{"compound": "bare α-quartz SiO2(0001), closed by siloxane bridges", "system": "surface O atom (bonded to 2 Si; 0.1 Å below the surface's top heavy atom; one of 21 alike)", "method": "PBEsol ΔSCF on r²SCAN+rVV10 geometries", "remark": "its lab check passed, but had no case like this", "E_B(O 1s) (E_vac = 0, calibrated to one experimental line) [eV]": 538.63, "O 1s BE shift from the substrate signal [eV]": 0.35}
{"compound": "bare α-Al2O3(0001)", "system": "O atom (in C3H5O2; bonded to C; accepting an H bond from O) of reacted EtCOOH (split into C3H5O2 (on Al) and H (on O)), coverage 0.73 per nm²", "method": "HSE06 ΔSCF on r²SCAN+rVV10 geometries", "remark": "other products may be lower", "O 1s core-electron binding energy (CEBE) from the adsorbate-free substrate's vacuum level on a scale anchored to one measured line [eV]": 536.98, "O 1s BE shift from the substrate signal [eV]": 1.74}
{"compound": "hydroxylated m-HfO2(-111) with terminal and bridging OH coverages of 2.3 and 2.3 nm⁻²", "system": "surface O atom (bonded to 3 Hf, and to Hf of the adsorbate; 1.2 Å below the adsorbate-free surface's top heavy atom) beside the adsorbed product of the step O-Hf(C5H5)(NMe2)2* + H2O → O-Hf(C5H5)(NMe2)(OH)* + HNMe2 (earlier: HfCp(NMe2)3 binds at O-H and loses NMe2 as HNMe2), θ = 0.76 nm⁻²", "method": "HSE06 ΔSCF on r²SCAN+rVV10 geometries", "remark": "its lab check passed, but had no case like this; the product may have lower forms", "O 1s core-electron binding energy (CEBE) from the adsorbate-free substrate's vacuum level on a scale anchored to one measured line [eV]": 535.17, "O 1s BE shift from the substrate signal [eV]": -0.02}
{"compound": "bare amorphous InGaZnO4", "system": "O atom (bonded to Mo) of intact adsorbed MoO2Cl2, coverage 0.86 per nm²", "method": "r²SCAN ΔSCF on r²SCAN+rVV10 geometries", "remark": "its lab check passed, but had no case like this; one small patch, and a learned potential made the glass; partly dissociated, with a bond stretched by over 18%; at best metastable, as a reacted form is lower; less sure, as electrons probably drifted into a level that the hole pulls down", "O 1s core-electron binding energy (CEBE) from the adsorbate-free substrate's vacuum level on a scale anchored to one measured line [eV]": 537.27, "O 1s BE shift from the substrate signal [eV]": 1.23, "O 1s XPS shift due to final-state effects, measured from the substrate's own peak [eV]": -0.28}